According to DFT-PBE, layered hexagonal AlN (P63/mmc) (+1.2% uniaxial strain along [0001]) (remark: doubtful) has a lowest ω_opt(Γ) (< 0 if imaginary) of 79.55 cm-1.